[LAK ΔSCF on r2SCAN geometries] amorphous SiO2 between TiN(001) electrodes with 1.7 more O per nm², N atom (bonded to 5 Ti at 2.04 to 2.11 Å; 2.1 Å from the defect's centre; 2.2 Å into the electrode from the electrode's outer plane) at a Ti vacancy (in the electrode's outer plane) in a stack (remark: atoms' shifts narrowly missed their lab check; one small model of the interface): N 1s BE (vs. EF, calibrated to one measured line) = 396.59 eV, ΔEB(N 1s) relative to the electrode-interior average without the defect = -0.58 eV
[r2SCAN+rVV10] β-Si3N4(0001) (NH2: 6.0/nm², NH: 6.0/nm²), reaction Al-N-H* + Si2Cl6 → Al-N-Si(SiCl3)Cl2* + HCl (next cycle's ligand exchange; following N-H* + AlMe3 → N-AlMe2* + CH4 and then N-AlMe2* + NH3 → N-AlMe(NH2)* + CH4 and then N-AlMe(NH2)* + NH3 → N-Al(NH2)2* + CH4; the grafted Al is bonded to one N and two NH2 of the surface; SiCl3 = trichlorosilyl), calculated in a cell of 1.50 square nanometers: Δμz per cell (z outward, surface after the step minus surface before, any gaseous product removed) = -0.68 e Å
[r2SCAN-D4//ωB97X-D3(BJ)] homogeneous gas-phase protolytic reaction between Ta(CH3O)2(NH2)3 and NH3 producing Ta(CH3O)(NH2)4 and CH3OH (remark: the same calculation in ωB97M-V missed its lab check on activation energies; the saddle lies below the separated products): enthalpy of activation at 298 K (singlet pathway, from separated reactants) = 35.5 kJ mol⁻¹
[DFT-r2SCAN] amorphous Ga-Zn oxide (Ga:Zn = 5:1), Ga atom (bonded to 4 O; 3.12 Å from the defect) at an O vacancy with one H 2.9 Å away (charge -1; as H on metal; the missing O was bonded to 3 Ga; the metals nearest to the vacant site are Ga at 1.5 Å, Ga at 1.6 Å, Ga at 2.1 Å, Ga at 3.1 Å and Ga at 3.5 Å) (remark: such values missed their lab check; a learned potential made the glass; metals trap two of the electrons): C_Q(⁷¹Ga) = -23.8 MHz, asymmetry ηQ of the quadrupole coupling tensor = 0.61